Q: What does r2SCAN give for tetragonal HfZr3Cu2 [P4/mmm]?
A: The magnitude of C_Q(Cu) is 6.32 MHz and the highest NQR transition frequency for Cu is 3.16 MHz.

Task: estimate the r2SCAN + SOC result for trigonal RbTlSe [P3m1].
Answer: magnitude of the valence-band spin splitting 130 meV, magnitude of the conduction-band spin splitting 66 meV and conduction band spin splitting parameter α_c 0.88 eV Å

Q: What does r2SCAN+rVV10 give for orthorhombic NbV3Se2S6 [Pmm2]?
A: The plasma frequency is 0.45 eV, the Fermi-surface rms average of v_F is 1.18 ×10⁵ m/s, the resistivity–mean free path product (ρλ) is 327 ×10⁻¹⁶ Ω m², the smallest intraband plasma frequency is 0.44 eV, the largest principal value of ω_p is 0.45 eV and the ρ_0λ along the best axis is 289 ×10⁻¹⁶ Ω m².

Task: estimate the r2SCAN+rVV10 result for tetragonal CmPoBr [P4/nmm].
Answer: electron DOS mass m_de 0.25 m0, effective density of states in the conduction band at 300 K 3.2e+18 per cm³, ΔE to next CB (same spin) 0.85 eV, energy separation to the opposite-spin conduction band minimum 0.42 eV, effective mass of holes 0.32 m0 and valence-band density-of-states effective mass 0.75 m0